DFT results

| compound | symmetry | system | functional | remark | result |
|---|---|---|---|---|---|
| amorphous In-Ga-Zn oxide (In:Ga:Zn = 1:4:1) | - | O atom (bonded to 1 In and 3 Ga; 3.76 Å from the defect) at an O vacancy with one H 2.6 Å away (charge -1; as H on metal; the missing O was bonded to 1 In and 2 Ga; the metals nearest to the vacant site are Ga at 1.4 Å, In at 1.9 Å, Ga at 2.1 Å, Zn at 3.1 Å and Ga at 3.4 Å) | DFT (r2SCAN) | not checked against measurements; a learned potential made the glass; metals trap two of the electrons, and in HSE06 such forms are almost never as stable as charge +1; without the cell's charged background, about 0.2 eV higher per unit of positive charge; with the core hole its sign may differ | initial-state ΔBE(O 1s) vs. the O mean in the defect-free film 0.29 eV; initial-state ΔBE(O 1s) vs. the same atom without the defect -0.01 eV |
| Si0.5Ge0.5(100), with OH on each dimer's Si and H on its Ge, on alternate sides of the row | - | C atom (in C5H2F6O2; bonded to 3 F and C; one of 2 alike) of reacted hexafluoroacetylacetone (enol) (inserted into a surface Ge-Si bond), coverage 0.82 per nm² | PBEsol ΔSCF on r2SCAN+rVV10 geometries | its lab check passed, but had no case like this; one random arrangement of the alloy; other products may be lower; less sure, as electrons probably drifted into a level that the hole pulls down | EB(C 1s) (adsorbate-free surface E_vac = 0, calibrated to one experimental line) 296.43 eV |
| 4H-SiC(0001), with one H on each top Si atom, after replacing 1.0 H per nm² by I | - | 0.98 nm² cell | r2SCAN+rVV10 | on the hexagonally stacked one of this polytype's two terraces | number of back bonds broken in the simulation cell 0 |
| NV | P-6m2 | Sc on the vanadium site, chemical-potential range limited by precipitation of the pure elements or by vacancies forming spontaneously, without other compounds as competing phases | PBEsol on r2SCAN geometries | not checked against measurements | solution energy of Sc under V-rich conditions, relative to bulk Sc 1.21 eV; solution energy of Sc under N-rich conditions, relative to bulk Sc -1.55 eV |
| α-cristobalite SiO2(101) surface with 4.9 single silanol groups/nm² | - | reaction Ga-O-H* + Zr(NMe2)4 → Ga-O-Zr(NMe2)3* + HNMe2 (next cycle's ligand exchange; following O-H* + GaMe3 → O-GaMe2* + CH4 and then O-GaMe2* + H2O → O-GaMe(OH)* + CH4 and then O-GaMe(OH)* + H2O → O-Ga(OH)2* + CH4; the grafted Ga is bonded to one O and one OH of the surface), 1.63 nm² supercell | HSE06-D3(BJ)//r2SCAN+rVV10 with a ωB97M-V cluster correction | not checked against measurements; other bonds change too; the starting surface has a lower form | reaction energy from separated reactants to separated products -1.41 eV; E(adsorbed products before desorption) − E(separated reactants) -3.26 eV; desorption energy E_des of the gaseous product 1.85 eV |
| W | Pm-3n | dissolved Zn | PBEsol on r2SCAN geometries | the same calculation in r2SCAN missed its lab check on differences between solutes | equilibrium activation energy for diffusion by the vacancy mechanism, relative to its most stable site 6.46 eV |
| an O vacancy holding one H in amorphous In-Sb oxide (In:Sb = 5:1) | - | mean over sites | DFT (r2SCAN) | a learned potential made the glass; not checked against measurements; the RPA puts such levels lower in energy; some of its traps are shallow in r2SCAN, and may ionise in a larger cell | (1+/1−) defect level below the bottom of the conduction band -0.97 eV; Ec − E(+1/-1), both charge states taken after any downhill hop -1.27 eV |
| alpha-Al2O3 | R-3c | Mo on Al's site, net spin 0 μB at charge +3 and 1 μB at charge +2 | DD-r2SCAN | - | ΔQ (+3/+2) 1.28 amu^½ Å; peak atomic displacement for the +3/+2 charge-state pair 0.13 Å |
| amorphous oxide with a metal composition of In:Ga:Zn = 10:1:1 | - | O atom (bonded to 3 In; 3.42 Å from the defect) at an O vacancy holding one H (charge +1; as H on metal; the missing O was bonded to 3 In and 1 Ga; nearest metals Ga at 1.9 Å, In at 2.3 Å, In at 2.5 Å, In at 2.8 Å and In at 3.5 Å) | DFT (r2SCAN) | such values missed their lab check; a learned potential made the glass | ¹⁷O quadrupole coupling constant (C_Q) 5.23 MHz; asymmetry ηQ of the quadrupole coupling tensor 0.17 |
| non-polar orthorhombic (Pbcn) HfO2 with Y on 6.25% of the cation sites and compensating vacancies on 1.56% of the O sites | - | clamped to the polar phase's (001) plane at -2% biaxial strain, in its own lowest orientation, one quasi-random Hf30Y2O63 cell | DFT (PBEsol) | not checked against measurements | energy relative to the polar orthorhombic Pca2_1 film 53.3 meV per formula unit |
| sublimation 2 Pr(C2H12B2N)3(s) → Pr2B12C12H72N6(g) (C2H12B2N has SMILES [BH3-][N+]([BH3-])(C)C) | - | chain structure, P21/c, Z = 4 (primitive cell) | r2SCAN-D4//rev-vdW-DF2 | the same calculation in rev-vdW-DF2 missed its lab check on differences between like compounds | sublimation enthalpy ΔH_sub at 298 K 158.5 kJ/mol |
| gas-phase oxygen transfer Rh(hfac)(CO) + N2O → RhO(hfac)(CO) + N2 | - | hfac: hexafluoroacetylacetonate | ωB97M-V//ωB97X-D3(BJ) | this method missed its lab check on activation energies; a far lower saddle may exist | activation enthalpy at 298 K relative to the separated reactants on the singlet surface 54.3 kJ/mol |